wurtzite-type Al0.67Sc0.33N(0001) capacitor with Ti-terminated TiN(111) electrodes at zero bias, 8 cation planes thick, ordered alloy with zigzag chains of the rarer cation, rock-salt TiN strained to fit the film, abrupt single-domain model, polarized from bottom to top, with one added H atom in the layer of cation plane 7 from the bottom, one per 55 Å², neutral cell, planes counted from the interface that the polarization points away from / r²SCAN+rVV10 (remark: not checked against measurements; the electrode is strained by up to 5.6%) / DOS at the Fermi level in cation layer 7 0.0036 per eV per cation / DOS at the Fermi level in cation layer 8 0.014 per eV per cation
wurtzite-type ZnO(0001) capacitor with N-terminated VN(111) electrodes at zero bias, NaCl-type VN strained onto a film of 8 cation planes, sharp-interface monodomain model, first plane at the tail of the polarization vector / r²SCAN+rVV10 (remark: not checked against measurements; an electrode reconstructed) / DOS at the Fermi level in cation layer 7 0.0038 per eV per cation / DOS at the Fermi level in cation layer 8 0.021 per eV per cation
short-circuited Pt(111)/wurtzite AlN(0001)/Pt(111) capacitor, 8 cation planes thick, fcc Pt strained to fit the film, abrupt single-domain model, with 1 N added for each outermost cation at its top interface, polarized away from the top interface, planes counted from the interface that the polarization points away from / r²SCAN+rVV10 (remark: not checked against measurements; an electrode reconstructed) / DOS at the Fermi level in cation layer 7 0.0039 per eV per cation / DOS at the Fermi level in cation layer 8 0.0084 per eV per cation